an isolated pair of neutral Al and Sc atoms, lowest electronic state found, relative to the separate atoms; scalar-relativistic CCSD(T) (remark: not checked against measurements); interatomic potential at 0.45 Å 859.4 eV; interatomic potential at 0.5 Å 634.2 eV; interatomic potential at 0.6 Å 373.1 eV; interatomic potential at 0.7 Å 240.2 eV; interatomic potential at 0.8 Å 164.9 eV; interatomic potential at 0.9 Å 113.8 eV
neutral Al atom interacting with a neutral Hf atom in vacuum, lowest state found, E(AB) − E(A) − E(B); scalar-relativistic LDA (remark: not checked against measurements; lacks spin-orbit coupling, which matters here); interatomic potential at 1.5 Å 12.59 eV; interatomic potential at 1.6 Å 7.956 eV; interatomic potential at 1.8 Å 2.604 eV; interatomic potential at 2 Å -0.023 eV; interatomic potential at 2.2 Å -1.540 eV; interatomic potential at 2.4 Å -2.358 eV
neutral B atom interacting with a neutral Ta atom in vacuum, lowest state found, E(AB) − E(A) − E(B); scalar-relativistic PBE0 (remark: not checked against measurements); interatomic potential at 0.45 Å 780.9 eV; interatomic potential at 0.5 Å 568.3 eV; interatomic potential at 0.6 Å 318.6 eV
neutral Kr atom interacting with a neutral Lu atom in vacuum, lowest state found, E(AB) − E(A) − E(B); scalar-relativistic MP2 (remark: not checked against measurements); interatomic potential at 1.2 Å 93.33 eV; interatomic potential at 1.3 Å 63.25 eV; interatomic potential at 1.4 Å 43.34 eV; interatomic potential at 1.5 Å 30.04 eV; interatomic potential at 1.6 Å 20.98 eV; interatomic potential at 1.8 Å 10.42 eV
neutral Zn atom interacting with a neutral Pd atom in vacuum, lowest state found, E(AB) − E(A) − E(B); scalar-relativistic MP2 (remark: not checked against measurements); interatomic potential at 2 Å -0.661 eV; interatomic potential at 2.2 Å -1.260 eV
neutral K atom interacting with a neutral W atom in vacuum, lowest state found, E(AB) − E(A) − E(B); scalar-relativistic MP2 (remark: not checked against measurements; lacks spin-orbit coupling, which matters here); interatomic potential at 1 Å 142.1 eV; interatomic potential at 1.1 Å 91.95 eV; interatomic potential at 1.2 Å 60.73 eV; interatomic potential at 1.3 Å 40.51 eV; interatomic potential at 1.4 Å 27.26 eV; interatomic potential at 1.5 Å 18.28 eV
neutral Li atom interacting with a neutral Ar atom in vacuum, lowest state found, E(AB) − E(A) − E(B); scalar-relativistic r²SCAN (remark: not checked against measurements); interatomic potential at 2 Å 0.535 eV; interatomic potential at 2.2 Å 0.297 eV; interatomic potential at 2.4 Å 0.191 eV; interatomic potential at 2.6 Å 0.137 eV; interatomic potential at 2.8 Å 0.101 eV; interatomic potential at 3 Å 0.072 eV
neutral Na atom interacting with a neutral Xe atom in vacuum, lowest state found, E(AB) − E(A) − E(B); scalar-relativistic LDA (remark: not checked against measurements; the basis may hold a barely bound electron too tightly); interatomic potential at 0.35 Å 2983.2 eV
an isolated pair of neutral Fe and In atoms, lowest electronic state found, relative to the separate atoms; scalar-relativistic PBE0 (remark: not checked against measurements); interatomic potential at 0.7 Å 600.4 eV; interatomic potential at 0.8 Å 363.4 eV; interatomic potential at 0.9 Å 232.1 eV; interatomic potential at 1 Å 150.8 eV; interatomic potential at 1.1 Å 99.10 eV; interatomic potential at 1.2 Å 65.16 eV
an isolated pair of neutral Ti and Ru atoms, lowest electronic state found, relative to the separate atoms; scalar-relativistic MP2 (remark: not checked against measurements); interatomic potential at 0.3 Å 6643.5 eV; interatomic potential at 0.35 Å 4441.8 eV; interatomic potential at 0.4 Å 3092.8 eV; interatomic potential at 0.45 Å 2223.7 eV; interatomic potential at 0.5 Å 1635.6 eV; interatomic potential at 0.6 Å 932.0 eV
neutral Re atom interacting with a neutral Hg atom in vacuum, lowest state found, E(AB) − E(A) − E(B); scalar-relativistic r²SCAN (remark: not checked against measurements); interatomic potential at 1 Å 333.8 eV; interatomic potential at 1.1 Å 210.5 eV
neutral Sn atom interacting with a neutral Te atom in vacuum, lowest state found, E(AB) − E(A) − E(B); scalar-relativistic ωB97M-V (remark: not checked against measurements); interatomic potential at 2.4 Å -3.673 eV
neutral Ne atom interacting with a neutral Tc atom in vacuum, lowest state found, E(AB) − E(A) − E(B); scalar-relativistic PBE0 (remark: not checked against measurements); interatomic potential at 1.8 Å 2.730 eV; interatomic potential at 2 Å 1.285 eV; interatomic potential at 2.2 Å 0.643 eV; interatomic potential at 2.4 Å 0.338 eV; interatomic potential at 2.6 Å 0.183 eV; interatomic potential at 2.8 Å 0.100 eV
an isolated pair of neutral Si and Co atoms, lowest electronic state found, relative to the separate atoms; scalar-relativistic CCSD(T) (remark: not checked against measurements); interatomic potential at 1.1 Å 31.87 eV; interatomic potential at 1.2 Å 19.36 eV; interatomic potential at 1.3 Å 11.53 eV; interatomic potential at 1.4 Å 6.491 eV; interatomic potential at 1.5 Å 2.988 eV; interatomic potential at 1.6 Å 0.602 eV
neutral Nb atom interacting with a neutral Ta atom in vacuum, lowest state found, E(AB) − E(A) − E(B); scalar-relativistic r²SCAN (remark: not checked against measurements; lacks spin-orbit coupling, which matters here); interatomic potential at 1.1 Å 126.7 eV; interatomic potential at 1.2 Å 75.72 eV; interatomic potential at 1.3 Å 44.27 eV; interatomic potential at 1.4 Å 24.75 eV; interatomic potential at 1.5 Å 12.76 eV; interatomic potential at 1.6 Å 5.489 eV
neutral Al atom interacting with a neutral La atom in vacuum, lowest state found, E(AB) − E(A) − E(B); scalar-relativistic MP2 (remark: not checked against measurements); interatomic potential at 2 Å 1.916 eV; interatomic potential at 2.2 Å -0.016 eV; interatomic potential at 2.4 Å -0.813 eV
neutral Sr atom interacting with a neutral Hg atom in vacuum, lowest state found, E(AB) − E(A) − E(B); scalar-relativistic Hartree-Fock (remark: not checked against measurements); interatomic potential at 2.4 Å 2.898 eV; interatomic potential at 2.6 Å 1.846 eV; interatomic potential at 2.8 Å 1.252 eV; interatomic potential at 3 Å 0.784 eV; interatomic potential at 3.25 Å 0.448 eV; interatomic potential at 3.5 Å 0.266 eV
neutral Cu atom interacting with a neutral Y atom in vacuum, lowest state found, E(AB) − E(A) − E(B); scalar-relativistic ωB97M-V (remark: not checked against measurements); interatomic potential at 0.6 Å 1012.8 eV; interatomic potential at 0.7 Å 552.1 eV; interatomic potential at 0.8 Å 312.2 eV; interatomic potential at 0.9 Å 185.4 eV; interatomic potential at 1 Å 114.2 eV; interatomic potential at 1.1 Å 71.78 eV
neutral Si atom interacting with a neutral Ge atom in vacuum, lowest state found, E(AB) − E(A) − E(B); scalar-relativistic PBE0 (remark: not checked against measurements); interatomic potential at 1.8 Å -0.786 eV; interatomic potential at 2 Å -2.530 eV
neutral Cr atom interacting with a neutral Ta atom in vacuum, lowest state found, E(AB) − E(A) − E(B); scalar-relativistic CCSD(T) (remark: not checked against measurements); interatomic potential at 0.9 Å 205.3 eV
homonuclear pair of neutral thallium atoms in isolation, lowest state found, E(AB) − E(A) − E(B); scalar-relativistic CCSD(T) (remark: not checked against measurements; lacks spin-orbit coupling, which matters here); interatomic potential at 2 Å 5.137 eV; interatomic potential at 2.2 Å 1.501 eV; interatomic potential at 2.4 Å -0.064 eV; interatomic potential at 2.6 Å -0.683 eV
an isolated pair of neutral He and Pb atoms, lowest electronic state found, relative to the separate atoms; scalar-relativistic MP2 (remark: not checked against measurements); interatomic potential at 0.35 Å 764.0 eV; interatomic potential at 0.4 Å 542.0 eV; interatomic potential at 0.45 Å 393.0 eV; interatomic potential at 0.5 Å 291.1 eV
neutral Na atom interacting with a neutral Sr atom in vacuum, lowest state found, E(AB) − E(A) − E(B); scalar-relativistic MP2 (remark: not checked against measurements); interatomic potential at 1.3 Å 30.60 eV; interatomic potential at 1.4 Å 21.83 eV; interatomic potential at 1.5 Å 15.80 eV; interatomic potential at 1.6 Å 11.64 eV; interatomic potential at 1.8 Å 6.766 eV; interatomic potential at 2 Å 4.307 eV
neutral Cl atom interacting with a neutral Cu atom in vacuum, lowest state found, E(AB) − E(A) − E(B); scalar-relativistic ωB97M-V (remark: not checked against measurements); interatomic potential at 1.8 Å -3.175 eV